According to r2SCAN meta-GGA, NaBa(CO3)F [P-6m2] has a net moment of 0.00 μB per atom.
At the r2SCAN meta-GGA level, Be1 Cl1 H1 [I-4m2, No. 119] shows a density of 1.62 g/cm³, an energy above competing phases of 32 meV/atom and a cohesive energy of 3.32 eV/atom.
According to r2SCAN meta-GGA, S1 Te3 [P3121, No. 152] has a density of 5.13 g/cm³, an energy above competing phases of 29 meV/atom and a cohesive energy of 2.41 eV/atom.
According to r2SCAN with independent particles and HSE06's gap, at long wavelengths, As1 Cs2 Cu1 [Cmcm, No. 63] (gap: HSE06, wavelength: 589, thickness: 500) has a long-wave refractive index by independent particles of 2.53 and a long-wave birefringence by independent particles of 0.291.
At the HSE06 hybrid DFT level, Mg2 Nb1 O6 Sc1 [R3, No. 146] shows a computed band gap of 5.40 eV.
At the r2SCAN+rVV10 level, Cu6 O12 Sr5 Th1 [P4/mmm, No. 123] shows a density of 6.13 g/cm³, an energy above competing phases of 58 meV/atom and a cohesive energy of 5.26 eV/atom.
According to r2SCAN+rVV10, In1 Rb1 Te2 [I4/mcm, No. 140] has an energy of formation of -0.90 eV per atom.
According to HSE06 hybrid DFT, Cs2 Ge3 O9 Ti1 [P63/m, No. 176] has a computed band gap of 4.99 eV.
At the r2SCAN+rVV10 level, In2 Na1 Pd1 [P4/mmm, No. 123] shows an energy of formation of -0.23 eV per atom.
According to linear response in PBEsol, Ba1 P2 Pd2 [P4/mmm, No. 123] has an electron-phonon coupling λ of 0.36.
At the r2SCAN+rVV10 level, Bi2 Sn2 Te5 [P-3m1, No. 164] shows a net moment of 0.00 μB per atom.
According to PBEsol, at 300 K with vibrations, Dy1 Na1 Pb2 [P4/mmm, No. 123] has a volume at 300 K with vibrations by PBEsol of 26.83 Å³ per atom.
According to perturbation theory (r2SCAN), Au3 Nb1 Te4 [P-43m, No. 215] (temperature: 300, bands: hse06, carriers: electrons, doping: 19) has an electronic permittivity, as AMSET was given it of 9.7.
At the r2SCAN meta-GGA level, stannite-type Cu2CdSiTe4 shows an energy of formation of -0.23 eV per atom.
At the the learned potential PET-MAD (at r2SCAN's structures) level, TaPt5Si [P4/mmm] shows a formation energy by a learned potential of -0.720 eV per atom, a height by a learned potential above the mixture, or above the other try of 39 meV per atom and a pressure by a learned potential at DFT's cell of 0.4 GPa.
At the r2SCAN+D4 level, Hg1 Mo1 O4 [C2/c, No. 15] shows a static permittivity of 11.8.